Calculations on hexagonal Ta$_4$GaGeC$_2$(11-20) [No. 187] (film thickness 4.7 Å) with r2SCAN+SOC (remark: doubtful: the k-mesh, or the interpolation on it, may be too coarse) yield a work function of 4.06 eV.
Calculations on trigonal La$_3$N$_2$S(11-20) [No. 164] (film thickness 9.5 Å) with optB88-vdW yield a work function of 2.43 eV.